Computed values

Zr₄MgN₅ (No. 87); r2SCAN; net magnetization 0.00 μB per atom
GaCuY₂Ge₂ (No. 25); r2SCAN; net magnetization 0.00 μB per atom
Ca₅P₃F (No. 193); r2SCAN+rVV10; net magnetization 0.00 μB per atom
Li2CdO2 (P-3m1); HSE06; net magnetization 0.00 μB per atom
BeAg₂SiTe₄ (No. 82); r2SCANh; net magnetization 0.00 μB per atom
TiV2O4 (Fd-3m); r2SCAN+U; net magnetization 0.00 μB per atom
Pt₃Si (No. 12); r2SCAN; net magnetization 0.00 μB per atom
CrTmB₄ (No. 55); r2SCAN (remark: 4f moments left out); net magnetization 0.00 μB per atom
α-Pt₂Si; PBEsol; net magnetization 0.00 μB per atom
LiAlTiO4 (Imma); r2SCAN+U+rVV10; net magnetization 0.00 μB per atom
Ru₂W (No. 141); r2SCAN+rVV10; net magnetization 0.00 μB per atom
In₂Mg₄N (No. 141); r2SCAN; net magnetization 0.00 μB per atom